WC predicts that cubic Mn4Zn3Pd (Im-3m) (remark: doubtful: it includes the strain energy of another functional's geometry) has an energy of formation of 0.02 eV/atom. PET-OMat-S (machine-learned potential) gives trigonal NiAu2InSn (P3m1) an energy of formation of -0.03 eV/atom. PET-OMAD-S (machine-learned potential) predicts that orthorhombic Ag5PS4Cl2 (Amm2) has an energy of formation of -0.29 eV/atom. DFT (LDA) gives orthorhombic VWSe4 (Cmmm) (remark: doubtful: it includes the strain energy of another functional's geometry) an energy of formation of -0.31 eV/atom. SevenNet-0 (machine-learned potential) predicts that tetragonal RbCuMgF4 (P4/mmm) has an energy of formation of -2.40 eV/atom. DFT (LDA) predicts that cubic ScAl3N4 (Pm-3m) (remark: doubtful: it includes the strain energy of another functional's geometry) has an energy of formation of -1.68 eV/atom. MACE-MPA-0 (machine-learned potential) gives monoclinic Bi2Sb2Se3Te3 (C2/m) an energy of formation of -0.28 eV/atom. PET-MAD-S 1.6 (machine-learned potential) predicts that hexagonal Ti2P4S (P-6m2) has an energy of formation of -0.19 eV/atom. MS2 predicts that rhombohedral SnMgSe2 (R-3m) (remark: doubtful: it includes the strain energy of another functional's geometry) has an energy of formation of -0.81 eV/atom. RPBE gives monoclinic Mn3Fe4Co (C2/m) (remark: doubtful: it includes the strain energy of another functional's geometry) an energy of formation of 0.10 eV/atom. DFT-PBEsol gives trigonal W2SeTe3 (P3m1) (remark: doubtful: it includes the strain energy of another functional's geometry) an energy of formation of -0.20 eV/atom. DFT-PBE gives orthorhombic GaVO4 (Pmc21) an energy of formation of -1.98 eV/atom.